Calculated properties

We ran hybrid DFT (HSE06) on a Hf_i center in monoclinic HfO2 in P2_1/c (lowest-energy structure taken separately for each charge) (remark: the supercell may bias an open shell's anisotropy; not checked against measurements) and found that its gradient of formation energy against tensile biaxial strain, (001) plane, charge +3, p-type limit (EF at VBM) is -204 meV/% and its formation energy strain slope, uniaxial tension ∥ [100], q = +3, EF − E_VBM = 0 is -31 meV/%. We ran DD-r2SCAN on Mg on Al's site next to interstitial H in theta-Al2O3 in C2/m (in its lowest form at each charge) (remark: the supercell may bias an open shell's anisotropy; not checked against measurements) and found that its gradient of formation energy against tensile biaxial strain, (001) plane, charge +1, p-type limit (EF at VBM) is -199 meV/% and its formation energy strain slope, uniaxial tension ∥ [100], q = +1, EF − E_VBM = 0 is -74 meV/%. When a Nb_Si center in alpha-quartz SiO2 in P3_221 (lowest-energy structure taken separately for each charge) is calculated with DFT (r2SCAN) (remark: the supercell may bias an open shell's anisotropy; not checked against measurements), the gradient of formation energy against tensile biaxial strain, (001) plane, charge -1, p-type limit (EF at VBM) is -84 meV/%, the strain sensitivity of the defect formation energy under [100] uniaxial tensile stress, signed minimum over orientations (q = -1, Fermi level at VBM) is -51 meV/% and the maximum strain derivative of the defect formation energy over orientations, uniaxial tension along [100], charge state -1, Fermi level at the VBM is -3 meV/%.